{"formula": "(010) surface of fluorinated β-Ga₂O₃, 11.6 F atoms/nm²", "case": "reaction Ga* + 3 F* + 3 Hhfac(g) → Ga vacancy + Ga(hfac)3(g) + 3 HF(g) at a top Ga atom (originally bonded to 3 F and 2 O), in-plane supercell area: 1.37 nm2", "xc": "r²SCAN+rVV10", "remark": "this method missed its lab check on which materials etch; the surface is metastable, as it has a lower form", "overall ΔE per removed atom [eV]": 3.37}
{"formula": "CH₃C(CH₂)CH₃ on (110)-oriented tetragonal MoSi₂ with a mixed Mo/Si terminating layer", "xc": "r²SCAN+rVV10//rev-vdW-DF2", "remark": "the same calculation in rev-vdW-DF2 missed its lab check on binding energies", "harmonic free energy of adsorption at 10 Pa and 200 °C [eV]": 0.08, "harmonic free energy of adsorption at 10 Pa and 300 °C [eV]": 0.38, "harmonic free energy of adsorption at 10 Pa and 400 °C [eV]": 0.67}